Simulation summary

| Crystal | Space group | Method | Heat of formation [eV per atom] |
|---|---|---|---|
| Al3Cu2Ir | No. 164 | DFT (r2SCAN) | -0.53 |
| InCa2KCl6 | No. 146 | MACE-MPA-0 (machine-learned potential) | -2.12 |